First-principles data

When Na2NbSbO6 (R3) is calculated with MACE-MPA-0 (machine-learned potential), the polycrystalline transverse sound velocity is 2.799 km/s and the elastic-constant Debye temperature TD is 389.8 K. We ran MACE-MPA-0 (machine-learned potential) on Al5BO (C2) and found that its polycrystalline transverse sound velocity is 3.541 km/s and its elastic-constant Debye temperature TD is 453.4 K. We ran PET-OMat-S (machine-learned potential) on monoclinic Li4As3PSe8 (#8) and found that its polycrystalline transverse sound velocity is 1.804 km/s and its elastic-constant Debye temperature TD is 210.5 K. When monoclinic Au2SbAsO8 (#5) is calculated with MACE-MPA-0+D3(BJ) (machine-learned potential) (remark: doubtful: it relaxed to a cell whose proportions differ from the given one's by over 8%), the polycrystalline transverse sound velocity is 1.108 km/s and the elastic-constant Debye temperature TD is 145.0 K. We ran MACE-MPA-0 (machine-learned potential) on monoclinic CuNi3Co2 (#8) and found that its polycrystalline transverse sound velocity is 3.086 km/s and its elastic-constant Debye temperature TD is 459.8 K. We ran MACE-MPA-0 (machine-learned potential) on monoclinic ordered Mg0.25Zn0.75GeO3 (#5) and found that its polycrystalline transverse sound velocity is 2.708 km/s and its elastic-constant Debye temperature TD is 389.6 K. We ran GGA-PBEsol on tetragonal ordered Cs2.5K0.5TeH (#139) and found that its polycrystalline transverse sound velocity is 1.517 km/s and its elastic-constant Debye temperature TD is 149.5 K. We ran MACE-MPA-0 (machine-learned potential) on monoclinic SiGeCOS (#9) and found that its polycrystalline transverse sound velocity is 3.206 km/s and its elastic-constant Debye temperature TD is 409.4 K. When CsRb5Au2Ge8 (Pmm2) is calculated with MACE-MPA-0 (machine-learned potential), the polycrystalline transverse sound velocity is 1.386 km/s and the elastic-constant Debye temperature TD is 141.2 K. When MoWSi4 (Cmmm) is calculated with PET-OMAD-S (machine-learned potential), the polycrystalline transverse sound velocity is 4.492 km/s and the elastic-constant Debye temperature TD is 622.1 K. We ran GGA-PBEsol on AlIn3N4 (P-43m) and found that its polycrystalline transverse sound velocity is 3.198 km/s and its elastic-constant Debye temperature TD is 441.4 K. When monoclinic Al2Ga4InYN8 (#8) is calculated with MACE-MPA-0+D3(BJ) (machine-learned potential), the polycrystalline transverse sound velocity is 3.606 km/s and the elastic-constant Debye temperature TD is 520.0 K. We ran GGA-PBEsol on rhombohedral ordered CaInSb0.75As0.25 (#160) and found that its polycrystalline transverse sound velocity is 2.211 km/s and its elastic-constant Debye temperature TD is 236.2 K. When monoclinic NiTiHf2Si4 (#6) is calculated with PET-OMat-S (machine-learned potential), the polycrystalline transverse sound velocity is 2.408 km/s and the elastic-constant Debye temperature TD is 320.7 K. We ran PET-MAD-S 1.6 (machine-learned potential) on orthorhombic ordered In0.4Al0.6Sb (#44) and found that its polycrystalline transverse sound velocity is 2.231 km/s and its elastic-constant Debye temperature TD is 234.3 K. When MgZnAl4O8 (F-43m) is calculated with GGA-PBEsol, the polycrystalline transverse sound velocity is 4.996 km/s and the elastic-constant Debye temperature TD is 782.7 K. We ran PET-MAD-S 1.6 (machine-learned potential) on cubic Ag5Na3Se4 (#215) and found that its polycrystalline transverse sound velocity is 1.396 km/s and its elastic-constant Debye temperature TD is 165.5 K. We ran MACE-MPA-0 (machine-learned potential) on Tl3VSeS3 (R3m) and found that its polycrystalline transverse sound velocity is 1.275 km/s and its elastic-constant Debye temperature TD is 140.2 K.